First-principles data

P1 Sr1 in P-62m
functional: r²SCAN with spin–orbit coupling
remark: The undoped crystal's own electrons and holes change the coefficient by 10 μV/K or more up to 10¹⁹ per cm³ at 900 K, and the second set's often at heavier doping and lower temperature too. Those values hang on the gap, and on giving electrons and holes the same relaxation time. r2SCAN usually makes a gap too narrow. HSE06 gives these bands a gap of 1.12 eV
intrinsic thermopower at 600 K: -248 μV K⁻¹
intrinsic thermopower at 900 K: -189 μV K⁻¹